First-principles data

Crystal; Space group; Case; Functional; Remark; Minimum distance between any two atoms [Å]
In2TeMoO8; Cmmm; (010) surface, 10.4 Å film; r2SCAN; doubtful: the cell's symmetry or starting geometry may have kept it from a lower structure; 1.859
La6PSb5; C2/m; -; r2SCAN; -; 3.126
K2HgTe2; C2/m; -; HSE06; -; 2.613
Cs2ZrCl4Br2; C2/m; -; HSE06; -; 2.465
Ta2Nb4CN5; C2/m; -; r2SCAN; -; 2.192
CsZnI3; C2/m; -; HSE06; -; 2.583
TiTa2W2Mo4; C2/m; -; r2SCAN; -; 2.685
GaVO4; C2/m; -; HSE06; -; 1.621
PbSn4Se5; C2/m; -; r2SCAN; -; 2.987
YPdGe2; P2_1/m; -; r2SCAN; -; 2.414
ScGa2AlO6; C2/c; -; HSE06; -; 1.818
Ga3P2As; C2/m; -; r2SCAN; -; 2.213
CaP3; C2/m; -; r2SCAN; -; 2.186
InAuAs2; C2/m; -; r2SCAN; -; 2.477
(110)-oriented GaAsO4 surface; C222_1; 10.0 Å thick; r2SCAN; doubtful; 1.666
AgBi2F8; C2/m; -; PBEsol; -; 2.171
KAuCdS2; P2/c; -; HSE06; -; 2.311
Pd4Cu3In2; C2/m; -; r2SCAN; -; 2.491
RhPt2Pd8; C2/m; -; r2SCAN; -; 2.726
ordered CdS0.4Se0.6; C2; -; HSE06; -; 2.553
Rh2Ga5; C2/c; -; PBEsol; -; 2.453
Hf6C5O; C2/m; -; r2SCAN; -; 2.248
Ta5Co; C2/m; -; PBEsol; -; 2.723
Hf4NiGe4; C2/m; -; r2SCAN; -; 2.362